LDA run on Ca2YZn3 [P4/mmm], (110) face, 7.6 Å thin film finished: E_vac − E_F = 3.3 eV
r2SCAN+SOC run on Hf2Ta3VC6 [C2/m], (100) face, 9.4 Å thin film finished: E_vac − E_F = 3.6 eV
GGA-PBEsol run on LaPd4Sn2 [P42/mnm], (001) face, 6.3 Å thin film finished: E_vac − E_F = 4.0 eV
GGA-PBEsol run on Ba3Rh [Cmcm], (100) surface, 10.6 Å film finished: E_vac − E_F = 2.4 eV
HSE run on Co2Se3, (0001) film, about 10 Å thick, with Mn for the outermost Co (remark: doubtful: the cells may differ in a second way, such as a distortion that only some of them made, so their differences needn't come from the stated change) finished: E_vac − E_F = 5.6 eV
WC run on Y4AlSe2 [Cmcm], (110) face, 7.6 Å thin film finished: E_vac − E_F = 3.2 eV
GGA-PBEsol run on V4C2PS [P-6m2], (11-20) face, 7.6 Å thin film finished: E_vac − E_F = 5.1 eV
GGA-PBEsol run on Y3Zn2Ga, (110)-oriented film, approx. thickness 8 Å, In instead of the outermost Ga finished: E_vac − E_F = 3.8 eV
vdW-DF-cx run on TaCo2Ni [I-4m2], (100) face, 5.4 Å thin film finished: E_vac − E_F = 4.3 eV
SG4 run on TiVCrMn [P4mm], (110) face, 10.2 Å thin film finished: E_vac − E_F = 4.5 eV
LDA run on Ba2IrO6 [Fm-3m], (110) surface, 11.4 Å film finished: E_vac − E_F = 5.6 eV
GGA-PBEsol run on RuCuAl4 [P4/mmm], (101) surface, 6.7 Å film finished: E_vac − E_F = 4.3 eV